Calculated properties

At the LDA level, rutile-phase TiO$_2$ with 5 substitutional Sn on the Ti sublattice per 8-formula-unit supercell (one quasi-random cell, stress-free, space group Imm2, the ideal rutile cell's axes a ≤ b, single domain at 0 K and fixed strain) (remark: the same calculation in r2SCAN+rVV10 missed its lab check; the cell is polar, so this may be a frozen ferroelectric's response; undoped rutile TiO2 comes out much too soft) shows a smallest eigenvalue of the static dielectric tensor of 24.5, an intermediate principal static dielectric constant of 25.3 and a static dielectric constant κ along the highest-permittivity principal axis of 63.8. At the HSE06 ΔSCF on r²SCAN+rVV10 geometries level, an F atom (bonded to C, and to Si of the surface) of intact adsorbed CH3F on clean Si(100)-p(2×2) surface with asymmetric dimers (surface coverage 0.85 nm⁻²) (remark: less sure, as electrons probably drifted into a level that the hole pulls down) shows a binding energy E$_b$ of the fluorine 1s level with respect to the vacuum level of the surface without adsorbates (calibrated to one measured line) of 692.48 eV.